{"compound": "Si3C2Ge", "space_group": "I-4m2", "system": "(100) surface, 6.5 Å film", "method": "PBE", "WF [eV]": 4.63}